Formula; Symmetry; Method; Result
monoclinic C₆H₄BrHgNO₂; #15; r²SCAN+rVV10; elastic constant (C46) -2.0 GPa
cubic AgCaInPd; #216; r²SCAN; "nearest neighbours (Ag–In) 2.97 Å; nearest neighbours (Ca–Pd) 2.97 Å; nearest neighbours (Pd–In) 2.97 Å"